Computed values

## CoBaSO in Cmcm, #63, +1% biaxial strain in the (100) plane
PBE results
total magnetic moment per atom: 0.7 μB/atom

## CrZnHgO4 in P4322, #95
PBE+U results
total magnetic moment per atom: 0.3 μB/atom

## VOCl, nanosheet, +1% biaxial strain in its plane
r2SCAN+rVV10 results
total magnetic moment per atom: 0.7 μB/atom

## TiCrCN in Cm, #8, +3.6% uniaxial strain along [010], other dimensions held
PBE results
total magnetic moment per atom: 0.0 μB/atom

## Sn6Co2Fe4Y in Immm, #71
PBE results
total magnetic moment per atom: 0.0 μB/atom

## TbAu2In in Fm-3m
PBEsol results
total magnetic moment per atom: 1.5 μB/atom

## Ir3Fe in Pm-3m, #221
WC results
remark: not the ground state
total magnetic moment per atom: 0.7 μB/atom

## ReTaS4 in P-6m2, #187
PBE+D3(BJ) results
total magnetic moment per atom: 0.0 μB/atom

## NiPtRuFe3 in P3m1, #156
PBE results
remark: not the ground state
total magnetic moment per atom: 1.2 μB/atom

## NbVCo6 in R3m
PBE results
total magnetic moment per atom: 0.0 μB/atom

## NiPd in P-3m1, #164, -2% biaxial strain in the (0001) plane
revPBE results
total magnetic moment per atom: 0.5 μB/atom

## CePd2Ga2 in P4/nmm, +1.5% biaxial strain in the (110) plane
r2SCAN results
total magnetic moment per atom: 0.2 μB/atom

## Ba2FeTaO6 in P4/mmm, -3% uniaxial strain along [110]
PBEsol results
remark: not the ground state
total magnetic moment per atom: 0.4 μB/atom

## CrAgO2 in C2/m, #12, -3% biaxial strain in the (100) plane
PBEsol results
total magnetic moment per atom: 0.0 μB/atom

## Au4EuSi2 in P42/mmc, #131
PBE+U results
total magnetic moment per atom: 1.0 μB/atom

## Ti3Ba3O8 in C2/m, #12, +1% uniaxial strain along [100]
PBE results
total magnetic moment per atom: 0.1 μB/atom